DFT results

Ca2AuGa7 [P4mm]; DFT-r2SCAN; calculated bandgap energy: 0.00 eV
Cu8SnGe7O8N8 [Cm]; DD-r²SCANH with spin-orbit coupling; calculated bandgap energy: 2.61 eV
YNbRu2 [P4/mmm]; DFT-r2SCAN; calculated bandgap energy: 0.00 eV
F5MgSb [P2_1/c, no. 14]; DD-r²SCANH with spin-orbit coupling; calculated bandgap energy: 7.79 eV